r2SCAN+rVV10 run on stannite Cu2CdSnSe4 (I-42m) finished: magnetic moment = 0.0 Bohr magnetons per atom